Calculated properties

compound & symmetry & case & theory & remark & result & experiment \\
\hline
TiMoAl$_4$ & P2/m, no. 10 & - & DFT-PBE & - & density of states within about 0.4 eV of the Fermi level 0.555 states/eV per atom & - \\
(11$\bar{2}$0) MnFePtNi surface & R3m, no. 160 & 5.3 Å thick film & MACE-MPA-0 (machine-learned potential) & not the ground state & surface energy 2.02 J/m2 & - \\
(11$\bar{2}$0) 2H-BaMnO$_3$ surface & P6$_3$/mmc, no. 194 & 11.5 Å thick film & DFT-PBEsol & not the ground state & work function 4.12 eV & - \\
(100) NbMo surface & Cmmm, no. 65 & 9.6 Å thick film & AM05 & - & density of states within about 0.2 eV of the Fermi level 1.244 states/eV per atom & - \\
W & - & thin film exposing the (110) face, ~9 Å thick, outermost W replaced by In & DFT (LDA) & - & work function 4.21 eV & - \\
(001) PtCu$_2$ surface & I4/mmm, no. 139 & 9.8 Å thick film & DFT-PBEsol & - & surface energy 1.87 J/m2 & - \\
rock salt InSe & - & - & DFT-PBE & - & volume 25.9 Å³/atom & - \\
MoTe2 & P21/m & sheet, 1 layer & PBE+D3(BJ) & - & mean distance to the nearest neighbour 2.730 Å; height between the outermost atoms 4.139 Å; lattice constant a 3.374 Å; lattice constant b 6.353 Å & - \\
CsMnSb & P4/nmm, no. 129 & neutral vacancy on the antimony sublattice, 24-atom simulation cell & DFT-PBEsol & - & mean outward shift of the defect site's first shell of neighbours -0.261 Å; largest shift of a host atom 0.329 Å & - \\
(100) HgGeSe$_2$ surface & Pmn2$_1$, no. 31 & 9.8 Å thick film & DFT-HSE06 & - & ionization potential 5.73 eV & - \\
rhombohedral GeSe & R3m, no. 160 & - & DFT-r2SCAN & - & theoretical widest gap near the Fermi level 0.514 eV; theoretical gap between filled and empty levels 0.514 eV & GeSe (orthorhombic, Pnma): band gap 1.16 eV \\
(010) TiSi surface & Cmmm, no. 65 & 4.2 Å thick film & DFT-PBEsol & doubtful: it includes the strain energy of another functional's geometry & surface energy 1.28 J/m2 & - \\
PbSnSe3 & R3m & sheet, 1 layer & rev-vdW-DF2 & - & formation energy -0.30 eV/atom & - \\
(001) pyrite-type RuTe$_2$ surface & - & 9.6 Å thick film & DFT-PBEsol & - & surface energy 1.06 J/m2 & - \\
MgPbO$_2$ & P4mm, no. 99 & ultrathin sheet, 4 monolayers & HSE06@PBE & - & theoretical band gap 2.58 eV & - \\
ordered Al$_{0.25}$Ga$_{0.75}$H$_3$ & R$\bar{3}$m, no. 166 & - & DFT-PBEsol & - & theoretical band gap 0.58 eV & - \\